First-principles data

SiWZr (P4/nmm) was studied in PBE, where its heat of formation equals -0.56 eV per atom.

Within r2SCAN, CuMn (Pnma) is found to have a heat of formation of -0.06 eV per atom.